Formula, Symmetry, Theory, Ionisation energy of a hydrogen-like donor [meV], a_B* of a hydrogen-like donor [Å], ε_static (point-charge screening)
BaCaSi, Pnma, DFT-r2SCAN, 5.7, 42.4, 29.7
zinc-blende AlAs, -, r2SCAN+rVV10, 47.4, 14.7, 10.2
GaCuGe2N4, "I-4, No. 82", DFT-r2SCAN, 19.0, 33.5, 11.3
ZnCdGe2N4, "I-4, No. 82", DFT-r2SCAN, 19.5, 33.5, 11.0
Ca3GeSe2S2, "R-3m, No. 166", r2SCAN+rVV10, 8.5, 22.2, 38.4
Sr4O3F2, "R-3m, No. 166", DFT-r2SCAN, 121.04, 4.8, 13.8
HfGeO4, "I4_1/amd, No. 141", DFT-r2SCAN, 48.1, 10.9, 13.6
GaInZnON2, "Cc, No. 9", DFT-r2SCAN, 14.8, 43.1, 11.3